Calculated properties

Calculations on MgLaFe (C2/m, No. 12) (at a pressure of 2 GPa) with r2SCAN yield a density of states within about 0.2 eV of the Fermi energy of 0.836 states/eV per atom.
With r2SCAN, we obtain for Ge2SnTe4 (C2/m) (-1.6% biaxial strain in the (001) plane) a lattice parameter along the a axis of 15.70 angstrom, a unit cell dimension b of 4.041 angstrom, a unit-cell parameter c of 7.349 angstrom, a density of 6.142 g/cm³, a nearest-neighbor distance averaged over all atoms of 2.889 angstrom and a distance from tellurium to the closest atom in its first coordination shell of 2.814 angstrom.
Calculations on Sr3WS6 (C2/m, No. 12) with PBEsol (remark: doubtful: the gap is so narrow that the bands may be inverted) yield an electron band mass of 0.35 mₑ.
Calculations on AgInVF6 (F-43m, No. 216) with PBEsol yield an E_form of -2.19 eV atom⁻¹.
With PBEsol, we obtain for CuAu-I ordered InGaAs2 (P-4m2) a ΔE relative to Cmmm of -377.4 meV per atom.
With PET-MAD-S 1.6 (machine-learned potential), we obtain for ordered Sn0.5Si0.5C7 (R3m, No. 160) a lowest zone-center optical phonon frequency (negative if imaginary) of 37.00 1/cm.
With PET-OMat-S (machine-learned potential), we obtain for LaPd3Ge (Imma, No. 74) a cell volume per atom of 20.5 Å3/atom.
With PBEsol+U, we obtain for Ba2UMnS6 (Fm-3m) (+1.5% uniaxial strain along [110]) a computed energy gap of 0.44 eV.
With MACE-MPA-0 (machine-learned potential), we obtain for NbAu (P4/mmm, No. 123) (remark: without LO-TO splitting) a highest-frequency Γ mode without LO–TO splitting of 168 1/cm.
With PET-MAD-S 1.6 (machine-learned potential), we obtain for Ta5Pd2 (I4/mmm, No. 139) an E_form of -0.20 eV atom⁻¹.
Calculations on Cs2NaTa3O9 (P-3m1) with MACE-MPA-0 (machine-learned potential) yield a cell volume per atom of 13.7 Å3/atom.
Calculations on NbCrMo2C2N2 (P-3m1, No. 164) (-1.5% strain applied along the [11-20] axis) with r2SCAN yield an average strain perpendicular to the loading direction of 0.366 %.
Calculations on TaNb6WC4 (P3m1) (at 2 GPa) with PET-OMat-S (machine-learned potential) yield a cell volume per atom of 13.9 Å3/atom.
With GW (G0W0 from r2SCAN), we obtain for B5SbAs4 (R3m, No. 160) a computed energy gap of 1.29 eV.
With LDA, we obtain for Fe2Ir (C2/m, No. 12) a computed energy gap of 0.00 eV.
With optB88-vdW, we obtain for Sr3As2 (Immm, No. 71) (remark: doubtful: the gap is so narrow that the bands may be crossed or inverted) a computed minimum vertical band gap of 0.232 eV.